Simulation summary

crystal	system	theory	remark	result
hydroxylated α-cristobalite SiO<sub>2</sub>(101) (single silanols, 4.9 OH/nm²)	reaction O-Si(NCO)3* + H2O → O-Si(NCO)2(OH)* + HNCO (co-reactant's ligand exchange; following O-H* + Si(NCO)4 → O-Si(NCO)3* + HNCO; the grafted Si is bonded to one O of the surface), A<sub>cell</sub> = 1.63 nm²	HSE06-D3(BJ)//r2SCAN+rVV10	r2SCAN+rVV10 missed its lab check on barriers	transition-state energy above the adsorbed reactants 1.12 eV; TS energy relative to isolated reactants 0.38 eV; reverse barrier from the adsorbed products 1.11 eV
free-standing (110) slab of tetragonal (P42/nmc) HfO<sub>2</sub> with 8 cation layers	Miller indices based on a 3.6 × 3.6 × 5.2 Å unit cell, relaxed in-plane lattice constants, areas taken before relaxation, unpassivated	PBEsol on r2SCAN+rVV10 geometries	not checked against measurements	size of the vacuum-level shift from one face to the other 0.08 eV